beta-Cr2N by PET-OMat-S (machine-learned potential) -> frequency of the lowest Γ-point optical mode (negative values denote imaginary frequencies) 128.8 cm-1
Ru-Rh-In compound RuRh2In [Fm-3m] by r2SCAN -> frequency of the lowest Γ-point optical mode (negative values denote imaginary frequencies) 142.1 cm-1
Ir-Pt compound Ir5Pt [Cmmm] by SevenNet-0 (machine-learned potential) -> frequency of the lowest Γ-point optical mode (negative values denote imaginary frequencies) 39.47 cm-1
rhombohedral BiFeO3 [R3c], -1% biaxial strain in the (0001) plane by r2SCAN -> frequency of the lowest Γ-point optical mode (negative values denote imaginary frequencies) 85.06 cm-1
Rb2TlI3 (rubidium thallium iodide) [Immm], +0.75% equibiaxial strain in (001) by r2SCAN -> frequency of the lowest Γ-point optical mode (negative values denote imaginary frequencies) 20.74 cm-1
In2GaAsSb2 [P3m1], -0.75% biaxial strain in the (0001) plane by SevenNet-0+D3(BJ) (machine-learned potential) -> frequency of the lowest Γ-point optical mode (negative values denote imaginary frequencies) 20.16 cm-1
epsilon-TiO, +4.5% equibiaxial strain in (0001) by HSE12 -> frequency of the lowest Γ-point optical mode (negative values denote imaginary frequencies) 255.2 cm-1
Ta-Ni-Ga compound TaNiGa [F-43m], +2% equibiaxial strain in (001) by PBEsol -> frequency of the lowest Γ-point optical mode (negative values denote imaginary frequencies) 186.3 cm-1
Ir-Cu compound IrCu5 [R32] by PBEsol -> frequency of the lowest Γ-point optical mode (negative values denote imaginary frequencies) 101.8 cm-1, basal-plane resistivity due to electron-phonon scattering at 300 K 8.316 micro-ohm cm, c-axis ρ_e-ph at 300 K 12.56 micro-ohm cm, electron-phonon mass enhancement parameter λ 0.138, mean free path of electrons at 300 K 14.65 nm
Sc3Se2S [Immm] by HSE12s -> frequency of the lowest Γ-point optical mode (negative values denote imaginary frequencies) 96.23 cm-1
Au2Al2SeS3 [Cm], on the lattice of Au2Ga2SeS3 by PBEsol -> frequency of the lowest Γ-point optical mode (negative values denote imaginary frequencies) 52.33 cm-1
In3Ga2AlP6 (indium gallium aluminum phosphide) [P-4m2] by r2SCAN -> frequency of the lowest Γ-point optical mode (negative values denote imaginary frequencies) 55.58 cm-1, κ_l,avg (300 K) 38.67 W/m·K, in-plane (⊥ c) lattice thermal conductivity at 300 K 44.08 W/m·K, lattice thermal conductivity in the c direction at 300 K 27.84 W/m·K, isotopically pure lattice thermal conductivity κ_pure at 300 K, averaged over x, y and z 39.29 W/m·K
chalcopyrite InGaAs2 by PBEsol -> frequency of the lowest Γ-point optical mode (negative values denote imaginary frequencies) 57.08 cm-1, κ_l,avg (300 K) 14.48 W/m·K, in-plane (⊥ c) lattice thermal conductivity at 300 K 14.87 W/m·K, lattice thermal conductivity in the c direction at 300 K 13.71 W/m·K, isotopically pure lattice thermal conductivity κ_pure at 300 K, averaged over x, y and z 14.53 W/m·K [observed: In0.5Ga0.5As (alloy, F-43m): thermal conductivity = 0.05 W/(cm K), or 5 W/(m K) (polycrystal, lattice part, minimum of the alloy series)]
MgGa2SnO6 (magnesium gallium tin oxide) [P-3m1] by rVV10 -> frequency of the lowest Γ-point optical mode (negative values denote imaginary frequencies) 53.37 cm-1, κ_l,avg (300 K) 17.87 W/m·K, in-plane (⊥ c) lattice thermal conductivity at 300 K 25.15 W/m·K, isotopically pure lattice thermal conductivity κ_pure at 300 K, averaged over x, y and z 18.44 W/m·K
Nb-Mo compound Nb3Mo4 [R3m] by MACE-MPA-0 (machine-learned potential) -> frequency of the lowest Γ-point optical mode (negative values denote imaginary frequencies) 161.5 cm-1
Mo-Ir-Al compound Mo2IrAl9 [P312] by PBEsol -> frequency of the lowest Γ-point optical mode (negative values denote imaginary frequencies) 105.8 cm-1, basal-plane resistivity due to electron-phonon scattering at 300 K 46.92 micro-ohm cm, c-axis ρ_e-ph at 300 K 56.47 micro-ohm cm, electron-phonon mass enhancement parameter λ 0.298, mean free path of electrons at 300 K 6.687 nm